Within DFT (r2SCAN), one B atom captured by the N monovacancy in tetragonal Ta$_4$N$_5$ (space group No. 87) (the lowest of the inequivalent N sites, B next to 5 Ta) (remark: not checked against measurements) is found to have a binding energy of interstitial B to the vacancy (positive if they attract, without zero-point energy) of 3.75 eV and a binding energy of interstitial B to the vacancy (positive if they attract, with zero-point energy) of 3.77 eV.